DFT results

Crystal, System, Theory, Remark, Result
interstitial O near the interface of SiO2 on the polar faces of 4H-SiC, "0.6 Å deep in amorphous SiO2, counted from interface 2 (C face (000-1) of 4H-SiC), coordinated by 2 Si at charge 0, by 2 Si at charge -2", DFT (r2SCAN), one site in one model; includes a wider rearrangement of the stack; its rebonding leaves an atom further out short of a bond; the defect moves or rebonds away from this site; not converged with the cell's size; the same calculation in HSE06 missed its lab check, transition level above valence band of 4H-SiC (0/-2) 2.27 eV
a Si dangling bond (backed by three C) with added SH near the interface of Al2O3 on 4H-SiC(0001), "0.9 Å into the 4H-SiC from interface 1, the Si face, (0001), of 4H-SiC against Al2O3", DFT (r2SCAN), one site in one model; a metastable level in HSE06; a lower structure may be missing; the passivant also bonds to other atoms; the passivant doesn't stay bonded at the defect; the defect moves or rebonds away from this site; a nearby site is lower; a lower state of another sort isn't counted; its depth differs with its charge; the same calculation in HSE06 missed its lab check, transition level above valence band of 4H-SiC (+1/0) 0.22 eV